| crystal | case | functional | remark | result |
|---|---|---|---|---|
| stepped Rh(211) with one top-plane Rh atom replaced by Ru | - | rev-vdW-DF2 | this method missed its lab check on pure metals | Ru_Rh defect formation energy with chemical potentials from solid Ru and solid Rh 0.51 eV; segregation energy E$_{seg}$ with respect to the same type of site at a depth of 4.5 Å (negative if this site is favoured) 0.47 eV |
| substitutional Ge at a site 0.7 Å below the Mo(111) surface | - | BEEF-vdW on rescaled rev-vdW-DF2 geometries | the same calculation in rev-vdW-DF2 missed its lab check on pure metals | Ge_Mo defect formation energy with chemical potentials from solid Ge and solid Mo -0.91 eV; segregation energy E$_{seg}$ with respect to the same type of site at a depth of 5.2 Å (negative if this site is favoured) -1.35 eV |
| substitutional Rh on the W site in amorphous W$_{50}$Si$_{20}$N$_{30}$ | mean over sites | RPBE on r2SCAN geometries | not checked against measurements; a learned potential made the glass | substitution energy with bulk Rh and bulk W as reference states 0.13 eV |
| Pt in place of one Si atom in the top plane of the Si/Ti-terminated C54-TiSi2(131) surface | axes a < b < c | rev-vdW-DF2 | this method missed its lab check on pure metals | Pt_Si defect formation energy with chemical potentials from solid Pt and solid Si 0.03 eV; segregation energy E$_{seg}$ with respect to the same type of site at a depth of 4.6 Å (negative if this site is favoured) -0.71 eV |
| Ta_Nb defect 0.7 Å beneath the Si-terminated (10$\bar{1}$2) surface of NbSi$_{2}$ | - | RPBE on rescaled rev-vdW-DF2 geometries | the same calculation in rev-vdW-DF2 missed its lab check on pure metals | Ta_Nb defect formation energy with chemical potentials from solid Ta and solid Nb 0.27 eV; segregation energy E$_{seg}$ with respect to the same type of site at a depth of 4.1 Å (negative if this site is favoured) 0.05 eV |
| Si in place of one Pt atom 4.0 Å below the Si-terminated PtSi(011) surface | axes b < a < c | RPBE on rescaled rev-vdW-DF2 geometries | the same calculation in rev-vdW-DF2 missed its lab check on pure metals | Si_Pt defect formation energy with chemical potentials from solid Si and solid Pt 2.72 eV |
| Ni substituting for one Ru atom at a depth of 4.2 Å in Ru/Si-terminated RuSi(110) (CsCl structure) | - | BEEF-vdW on rescaled rev-vdW-DF2 geometries | the same calculation in rev-vdW-DF2 missed its lab check on pure metals | substitution energy relative to bulk Ru and ferromagnetic bulk Ni 1.08 eV |
| single O_Si defect in the first atomic layer of Co/Si-terminated CoSi$_{2}$(110) | O relaxes off the site | RPBE on rescaled rev-vdW-DF2 geometries | the same calculation in rev-vdW-DF2 missed its lab check on pure metals; metastable, as the impurity lies lower away from the site | substitutional formation energy E$_{f}$ (μ_O from gaseous H$_{2}$O minus H$_{2}$, μ_Si from bulk solid Si) 1.45 eV; segregation energy E$_{seg}$ with respect to the same type of site at a depth of 3.8 Å (negative if this site is favoured) -1.62 eV |